Task: estimate the phonons alone in r2SCAN, at 300 K result for orthorhombic Zn3MgSr3 in Imm2 (spin-orbit: if heavy).
Answer: r2SCAN electron-phonon resistivity at 300 K, SOC-corrected where applicable 48.04 uOhm cm and electronic mean free path ℓ at T = 300 K from r²SCAN, with any spin–orbit coupling correction included 3.8 nm

Q: What does r2SCAN give for the (010) surface of Tm4S3 in Cmmm?
A: The E_surf is 0.82 J/m^2.